Relaxed structures from a DFT study of Be on B's site next to interstitial H in BN (P63/mmc); at the measured lattice

They can include metastable forms, forms that only their symmetry keeps from distorting, and reference structures, such as a clean host or a free molecule. Many lattices were held, and may come from another functional. Learned potentials proposed many of the starting structures, and made any amorphous part.

A supercell with the defect (47 B, 1 Be, 1 H and 48 N atoms), relaxed in r2SCAN:
97
Lattice="7.512 0 6.661 -7.512 0 6.661 0 -8.6741 -6.661" pbc="T T T"
B 0.009 -7.238 -5.019
H -2.513 -6.846 -2.858
N -2.512 -7.296 -1.932
B -3.811 -7.986 -1.755
B -1.214 -7.986 -1.755
B 1.249 -7.942 -1.683
B 3.749 -7.949 -1.674
N -0.004 -7.222 -1.696
N 2.502 -7.223 -1.679
B 2.509 -5.776 -1.683
N 1.275 -5.05 -1.671
B 1.25 -3.605 -1.653
B 0.014 -5.749 -1.617
B -1.235 -3.601 -1.554
N 0.011 -2.864 -1.639
N -1.169 -5.011 -1.47
Be -2.513 -5.74 -1.373
N 3.761 -7.963 1.62
N 6.265 -7.963 1.62
B 2.507 -7.238 1.642
B 5.014 -7.244 1.596
N -2.499 -5.795 1.642
B -1.245 -0.737 1.639
N -6.255 -7.962 1.653
N -3.751 -7.963 1.655
N -1.247 -7.963 1.655
N 1.257 -7.962 1.652
B -5.003 -7.238 1.662
B -2.498 -7.24 1.662
B 0.006 -7.238 1.662
N -5.004 -5.794 1.674
N 0.005 -5.794 1.674
N 2.509 -5.794 1.661
N 5.013 -5.798 1.666
B -6.253 -5.07 1.674
B -3.753 -5.069 1.661
B -1.244 -5.069 1.661
B 1.257 -5.07 1.674
B 3.758 -5.069 1.671
B 6.269 -5.069 1.671
N -3.751 -3.625 1.681
N -1.247 -3.625 1.682
N 1.257 -3.626 1.679
N 3.761 -3.626 1.679
B -2.498 -2.904 1.67
B 0.006 -2.903 1.674
B 2.509 -2.903 1.678
N -2.499 -1.457 1.655
N 0.005 -1.457 1.661
N 2.509 -1.457 1.669
B 1.258 -0.734 1.659
B -1.263 -7.949 4.987
B 1.238 -7.942 4.979
N -2.512 -7.223 4.983
N -0.014 -7.223 4.981
N 2.491 -7.222 4.963
B -2.513 -5.779 4.981
B -0.023 -5.776 4.978
B 2.472 -5.749 5.043
N -3.755 -5.053 4.983
N -1.269 -5.053 4.983
N 1.212 -5.05 4.991
B -3.763 -3.61 4.994
B -1.262 -3.61 4.995
B 1.237 -3.605 5.012
N -5.01 -2.887 5.005
N -2.512 -2.886 4.997
N -0.014 -2.887 5.008
N 2.476 -2.864 5.029
B -5.028 -1.45 5.007
B 0.002 -1.45 5.006
B -2.513 -1.449 4.993
B 2.491 -1.432 5.003
B 4.999 -1.45 5.028
N -3.773 -0.733 4.999
N -1.251 -0.733 4.996
N 1.241 -0.711 4.988
N 3.748 -0.716 5.002
N 6.251 -0.716 5.002
B 3.721 -3.601 5.109
N 4.999 -2.886 5.093
N 3.657 -5.011 5.189
N 0.005 -5.794 8.322
N -1.247 -3.626 8.34
N 1.257 -3.626 8.339
B -2.498 -2.904 8.343
B 0.006 -2.903 8.339
B 2.51 -2.903 8.335
N -2.499 -1.458 8.332
N 0.005 -1.457 8.329
N 2.509 -1.457 8.323
B -3.75 -0.735 8.329
B -1.246 -0.735 8.328
B 1.257 -0.734 8.32
B 3.761 -0.737 8.3
B -0.005 -1.432 11.663
N 1.247 -0.711 11.652

A supercell with the defect (47 B, 1 Be, 1 H and 48 N atoms), relaxed in HSE06:
97
Lattice="7.512 0 6.661 -7.512 0 6.661 0 -8.6741 -6.661" pbc="T T T"
B 0.009 -7.238 -5.016
H -2.513 -6.868 -2.855
N -2.513 -7.298 -1.921
B -3.813 -7.987 -1.745
B -1.214 -7.987 -1.745
B 1.249 -7.942 -1.677
B 3.749 -7.949 -1.671
N -0.004 -7.222 -1.689
N 2.501 -7.223 -1.675
B 2.509 -5.776 -1.679
N 1.276 -5.049 -1.669
B 1.249 -3.605 -1.653
B 0.015 -5.749 -1.619
B -1.235 -3.598 -1.563
N 0.011 -2.863 -1.64
N -1.168 -5.008 -1.486
Be -2.513 -5.738 -1.383
N 3.761 -7.963 1.625
N 6.266 -7.963 1.626
B 2.507 -7.238 1.644
B 5.014 -7.243 1.601
N -2.499 -5.795 1.634
B -1.245 -0.737 1.641
N -6.254 -7.962 1.654
N -3.75 -7.963 1.654
N -1.247 -7.963 1.654
N 1.257 -7.962 1.653
B -5.002 -7.238 1.66
B -2.498 -7.24 1.659
B 0.006 -7.238 1.66
N -5.003 -5.794 1.669
N 0.006 -5.794 1.669
N 2.509 -5.794 1.662
N 5.013 -5.798 1.669
B -6.253 -5.07 1.671
B -3.752 -5.069 1.654
B -1.244 -5.069 1.654
B 1.257 -5.07 1.672
B 3.759 -5.069 1.672
B 6.269 -5.069 1.672
N -3.751 -3.625 1.674
N -1.247 -3.625 1.675
N 1.257 -3.626 1.677
N 3.761 -3.626 1.679
B -2.498 -2.904 1.664
B 0.006 -2.903 1.671
B 2.51 -2.903 1.677
N -2.499 -1.457 1.654
N 0.006 -1.457 1.661
N 2.509 -1.457 1.669
B 1.258 -0.734 1.66
B -1.264 -7.948 4.99
B 1.237 -7.942 4.983
N -2.513 -7.223 4.987
N -0.014 -7.223 4.985
N 2.49 -7.222 4.968
B -2.513 -5.778 4.984
B -0.024 -5.776 4.982
B 2.47 -5.748 5.04
N -3.756 -5.053 4.986
N -1.269 -5.053 4.986
N 1.211 -5.05 4.992
B -3.764 -3.61 4.995
B -1.263 -3.61 4.997
B 1.236 -3.605 5.012
N -5.011 -2.887 5.006
N -2.512 -2.886 4.998
N -0.014 -2.887 5.009
N 2.475 -2.863 5.027
B -5.028 -1.451 5.009
B 0.002 -1.451 5.008
B -2.513 -1.449 4.996
B 2.491 -1.431 5.005
B 4.998 -1.448 5.027
N -3.774 -0.734 5.002
N -1.251 -0.734 5
N 1.241 -0.71 4.992
N 3.748 -0.715 5.004
N 6.251 -0.715 5.004
B 3.72 -3.598 5.099
N 4.999 -2.884 5.085
N 3.655 -5.008 5.171
N 0.005 -5.794 8.323
N -1.247 -3.626 8.339
N 1.257 -3.625 8.336
B -2.498 -2.904 8.342
B 0.006 -2.903 8.338
B 2.51 -2.903 8.331
N -2.499 -1.458 8.332
N 0.005 -1.457 8.329
N 2.509 -1.457 8.322
B -3.75 -0.735 8.329
B -1.246 -0.735 8.328
B 1.258 -0.734 8.321
B 3.761 -0.737 8.302
B -0.006 -1.431 11.665
N 1.246 -0.71 11.655

A supercell with the defect (47 B, 1 Be, 1 H and 48 N atoms), relaxed in PBEsol:
97
Lattice="7.512 0 6.661 -7.512 0 6.661 0 -8.6741 -6.661" pbc="T T T"
B 0.01 -7.241 -5.014
H -2.515 -6.778 -2.856
N -2.514 -7.286 -1.944
B -3.81 -7.979 -1.773
B -1.219 -7.979 -1.773
B 1.247 -7.941 -1.69
B 3.748 -7.949 -1.674
N -0.004 -7.219 -1.703
N 2.501 -7.222 -1.683
B 2.508 -5.775 -1.689
N 1.273 -5.048 -1.675
B 1.248 -3.604 -1.654
B 0.014 -5.75 -1.606
N 0.008 -2.865 -1.632
B -1.238 -3.601 -1.523
N -1.17 -5.013 -1.427
Be -2.514 -5.755 -1.305
N -3.749 -7.965 1.65
N -1.246 -7.965 1.648
N 3.762 -7.966 1.626
N 6.267 -7.966 1.627
B -2.497 -7.244 1.649
B 2.509 -7.241 1.645
B 5.015 -7.247 1.612
N -2.498 -5.798 1.618
B -3.752 -5.072 1.645
B -1.242 -5.072 1.645
B -1.244 -0.74 1.64
N -6.253 -7.965 1.652
N 1.258 -7.965 1.651
B -5.001 -7.241 1.657
B 0.008 -7.241 1.656
N -5.002 -5.797 1.667
N 0.007 -5.797 1.667
N 2.51 -5.797 1.666
N 5.014 -5.801 1.689
B -6.252 -5.073 1.674
B 1.258 -5.073 1.673
B 3.759 -5.072 1.683
B 6.271 -5.072 1.683
N -3.75 -3.628 1.672
N -1.245 -3.628 1.673
N 1.258 -3.628 1.678
N 3.762 -3.629 1.686
B -2.497 -2.906 1.662
B 0.007 -2.906 1.671
B 2.511 -2.905 1.68
N -2.497 -1.459 1.653
N 0.007 -1.459 1.659
N 2.51 -1.46 1.668
B 1.26 -0.737 1.658
B -1.265 -7.949 4.986
B 1.236 -7.941 4.969
N -2.513 -7.222 4.981
N -0.016 -7.222 4.975
N 2.489 -7.219 4.952
B -2.514 -5.778 4.974
B -0.024 -5.775 4.969
N -3.757 -5.051 4.976
N -1.27 -5.051 4.974
N 1.212 -5.049 4.985
B -3.765 -3.608 4.985
B -1.264 -3.608 4.986
B 1.236 -3.604 5.013
N -5.012 -2.885 4.998
N -2.513 -2.883 4.986
N -0.015 -2.885 5.003
N 2.476 -2.865 5.039
B -5.028 -1.447 4.997
B -2.514 -1.445 4.977
B 0 -1.447 4.996
B 2.49 -1.431 5.006
B 4.997 -1.45 5.044
N -3.774 -0.728 4.982
N -1.253 -0.728 4.979
N 1.24 -0.709 4.98
N 3.747 -0.716 5.009
N 6.249 -0.716 5.009
B 2.47 -5.75 5.05
B 3.721 -3.601 5.141
N 4.998 -2.886 5.125
N 3.655 -5.013 5.23
N 0.006 -5.797 8.329
N -1.246 -3.629 8.346
N 1.258 -3.628 8.337
B -2.497 -2.906 8.347
B 0.008 -2.905 8.34
B 2.511 -2.906 8.33
N -2.498 -1.46 8.333
N 0.006 -1.46 8.329
N 2.51 -1.459 8.32
B -3.749 -0.738 8.327
B -1.245 -0.738 8.326
B 1.259 -0.737 8.319
B 3.763 -0.74 8.3
N 1.245 -0.71 11.643
B -0.007 -1.432 11.665

A supercell with the defect (47 B, 1 Be, 1 H and 48 N atoms), relaxed in RPBE:
97
Lattice="7.512 0 6.661 -7.512 0 6.661 0 -8.6741 -6.661" pbc="T T T"
B 0.01 -7.239 -5.022
H -2.514 -6.799 -2.858
N -2.514 -7.286 -1.947
B -3.811 -7.981 -1.767
B -1.218 -7.981 -1.768
B 3.748 -7.95 -1.683
B 1.247 -7.942 -1.693
N -0.005 -7.22 -1.703
N 2.5 -7.224 -1.688
B 2.507 -5.777 -1.692
N 1.273 -5.05 -1.68
B 1.248 -3.606 -1.657
B 0.012 -5.75 -1.607
N 0.007 -2.867 -1.642
B -1.238 -3.604 -1.531
N -1.172 -5.016 -1.421
Be -2.514 -5.756 -1.309
N -6.253 -7.963 1.647
N -3.749 -7.963 1.647
N -1.246 -7.963 1.645
N 1.259 -7.963 1.646
N 3.762 -7.964 1.612
N 6.267 -7.964 1.613
B 2.509 -7.239 1.637
B 5.016 -7.244 1.597
N -2.497 -5.795 1.629
B -1.244 -0.738 1.636
B -5.001 -7.239 1.658
B -2.496 -7.242 1.652
B 0.008 -7.239 1.656
N -5.002 -5.795 1.677
N 0.007 -5.795 1.675
N 2.511 -5.795 1.664
N 5.014 -5.798 1.676
B -6.252 -5.071 1.679
B -3.752 -5.07 1.659
B -1.242 -5.069 1.658
B 1.259 -5.071 1.679
B 3.76 -5.07 1.679
B 6.271 -5.07 1.679
N -3.75 -3.625 1.689
N -1.245 -3.625 1.689
N 1.259 -3.626 1.685
N 3.763 -3.627 1.69
B -2.497 -2.904 1.676
B 0.007 -2.904 1.679
B 2.511 -2.904 1.684
N -2.497 -1.457 1.656
N 0.007 -1.457 1.66
N 2.511 -1.458 1.669
B 1.26 -0.735 1.656
B -1.265 -7.951 4.978
B 1.236 -7.942 4.968
N -2.514 -7.224 4.974
N -0.016 -7.223 4.971
N 2.489 -7.22 4.954
B -2.514 -5.779 4.975
B -0.024 -5.776 4.967
N -3.757 -5.053 4.978
N -1.27 -5.053 4.977
N 1.212 -5.05 4.98
B -3.765 -3.609 4.993
B -1.264 -3.609 4.993
B 1.235 -3.606 5.008
N -5.012 -2.886 5.004
N -2.513 -2.884 4.999
N -0.015 -2.886 5.006
N 2.477 -2.867 5.028
B 4.997 -1.453 5.028
B -5.029 -1.448 5.005
B -2.514 -1.446 4.991
B 0 -1.449 5.001
B 2.49 -1.434 4.996
N -3.774 -0.729 4.997
N -1.253 -0.729 4.992
N 1.24 -0.711 4.976
N 3.747 -0.718 4.994
N 6.249 -0.718 4.995
B 2.471 -5.75 5.051
B 3.72 -3.605 5.133
N 4.998 -2.889 5.111
N 3.656 -5.016 5.237
N 0.006 -5.795 8.326
N 1.258 -3.626 8.345
B 0.008 -2.904 8.344
B 2.511 -2.904 8.34
N -2.497 -1.458 8.333
N 0.007 -1.458 8.329
N 2.51 -1.457 8.322
B -3.749 -0.736 8.326
B -1.244 -0.736 8.325
B 1.259 -0.735 8.317
B 3.763 -0.738 8.297
N -1.246 -3.627 8.35
B -2.497 -2.904 8.351
N 1.244 -0.711 11.642
B -0.008 -1.434 11.656
